Computed values

According to CCSD(T)//ωB97X-D3(BJ), the gas-phase ion-pair formation e⁻ + AlF → Al⁺ + F⁻ + e⁻ (remark: not checked against measurements) has a thermodynamic threshold (T = 0 K) of 9.58 eV.

According to B2GP-PLYP-D3(BJ)//ωB97X-D3(BJ), the gas-phase EI fragmentation pathway CHFClI + e⁻ → CHFCl + I⁺ + 2e⁻ (remark: this method's mean absolute error is over its lab check's limit) has a thermodynamic threshold (T = 0 K) of 12.27 eV.